First-principles data

single gas-phase pair of neutral Ag and Ir atoms, energy: CM frame, scattering: classical, potential: repulsive part, state: lowest found by scalar-relativistic MP2 (remark: not checked against measurements) => diffusion cross-section Q⁽¹⁾ at E = 100 eV 5.29 Å², diffusion cross-section Q⁽¹⁾ at E = 300 eV 3.49 Å²
wurtzite AlN (P63mc), C on N's site, charge +1, spin 1, about C1 symmetry by r2SCAN on HSE06 geometries (remark: such values missed their lab check; not corrected for spin contamination; values under 150 MHz may be the supercell's) => electron spin dipole-dipole part of the fine-structure parameter D 14954 MHz, magnitude of the transverse zero-field splitting from dipolar spin-spin coupling alone 70 MHz
gaseous Cl2O, name: dichlorine monoxide by ωB97M-V//ωB97X-D3(BJ) => O 2p AO contribution to the excess-electron MO (highly stretched anion) 68 %, Cl 3p AO contribution to the excess-electron MO (highly stretched anion) 30 %, root-mean-square radius of the extra electron's orbital in the much stretched anion 1.4 Å
non-crystalline In-Zn oxide of metal composition In:Zn = 1:1, H atom (neighbours Zn at 1.77 Å (which has 4 O), In at 1.84 Å (4 O); nearest O at 2.38 and 2.39 Å) at an O vacancy holding one H (charge 0; as H on metal; the missing O was bonded to 2 In and 2 Zn; nearest metals In at 2.0 Å, Zn at 2.1 Å, In at 2.2 Å, Zn at 2.3 Å and Zn at 3.0 Å) by LAK on r2SCAN geometries (remark: a learned potential made the glass; it may ionize in a larger cell; this form is never the stable one in HSE06) => local s spin magnetization inside the PAW sphere 0.005 electrons
titanium trialuminide (I4/mmm), solute Mo atoms, element-rich limits at μ_i = μ_i(pure element) or where a vacancy formation energy reaches zero, other compounds neglected by r2SCAN meta-GGA (remark: this method missed its lab check; this route is in doubt) => equilibrium activation energy Q for diffusion via Al vacancies in the Ti-rich limit, measured from its lowest-energy site 3.25 eV, equilibrium E_a for Al-vacancy-assisted diffusion from the ground-state site, Al-rich 6.15 eV
reaction RhH(PF3)4(g) + 2 SiH2I2(g) → RhSi(s) + SiI4(g) + 4 PF3(g) + 5/2 H2(g) by r2SCAN+rVV10//rev-vdW-DF2 (remark: this method missed its lab check, putting depositions too far uphill) => ΔE_elec of reaction 0.96 eV, ΔG_rxn (200 °C, each gas at 1 bar) -2.20 eV, ΔG_rxn (300 °C, each gas at 1 bar) -2.79 eV, ΔG_rxn (400 °C, each gas at 1 bar) -3.38 eV
gas-phase ion-pair formation e⁻ + RuCp(allyl) → RuCp⁺ + allyl⁻ + e⁻ by r2SCAN-D4//ωB97X-D3(BJ) (remark: not checked against measurements) => thermochemical threshold E_th(0 K) 9.26 eV
Na3Pt4Ge4 (I-43m), r2SCAN structure by HSE06 hybrid DFT => ballistic conductance per unit area across the (001) plane 0.296 ×10¹⁵ S/m², ballistic conductance per unit area across the (110) plane 0.292 ×10¹⁵ S/m², ballistic conductance per unit area across the (111) plane 0.303 ×10¹⁵ S/m²
gaseous PtBr2 by PBE0-D3(BJ) (remark: spin-orbit coupling is treated only roughly) => E(BS singlet) − E(triplet) 23.0 kJ mol⁻¹
(0001) face of ruthenium with 25% of its hcp hollows filled by oxygen in a 2×2 superstructure, C atom (bonded to 3 H and B; C-B 1.61 Å; one of 2 alike) of intact adsorbed BMe3, surface coverage 0.99 nm⁻² by RPBE ΔSCF on r2SCAN+rVV10 geometries (remark: its lab check passed, but had no case like this) => E_B(C 1s) (E_F = 0, calibrated to one experimental line) 282.59 eV
wurtzite Al0.75Sc0.25N co-doped with Ca (2.08% of cation sites) and Hf (2.08% of cation sites), cell and ions relaxed to zero stress, one Al34Sc12HfCaN48 SQS cell, single ferroelectric domain by DFT (PBEsol) (remark: not checked against measurements) => e33 piezoelectric coefficient 2.36 C m⁻², e31 piezoelectric coefficient -0.72 C m⁻², e15 piezoelectric coefficient -0.30 C m⁻², effective thin-film piezoelectric coefficient e31,f -2.11 C m⁻²
CHOH/Mo3Si(110) (Si-terminated) by RPBE//rev-vdW-DF2 (remark: the same calculation in rev-vdW-DF2 missed its lab check) => formation energy taking CH4(g), H2O(g) and H2(g) as reference states 2.23 eV